We ran MACE-MPA-0 (machine-learned potential) on the (010) surface of La2RuFeSi4 in Amm2 (10.5 Å film) and found that its specific surface energy is 1.4 J/m2.